Computed values

## tellurantimony (Sb2Te3), point defect Ni_Sb
r²SCAN+rVV10 results
Bader charge of the Ni atom (defect charge -1): 0.45 e
Bader charge of the Ni atom (defect charge -3): -0.04 e

## BiSbTe3 (P2/m), Ni on Bi's site, an ordered alloy
r²SCAN+rVV10 results
Bader charge of the Ni atom (defect charge -1): 0.47 e
Bader charge of the Ni atom (defect charge -3): -0.02 e

## zeta-Nb2O5, point defect Ni_Nb
r²SCAN results
remark: this charge state isn't settled
Bader charge of the Ni atom (defect charge +5): 1.60 e
Bader charge of the Ni atom (defect charge +4): 1.57 e
Bader charge of the Ni atom (defect charge +3): 1.59 e
Bader charge of the Ni atom (defect charge +2): 1.58 e
Bader charge of the Ni atom (defect charge +1): 1.57 e
Bader charge of the Ni atom (defect charge 0): 1.65 e

## tetragonal HfO2, point defect Ni_Hf
r²SCAN results
Bader charge of the Ni atom (defect charge -4): 0.25 e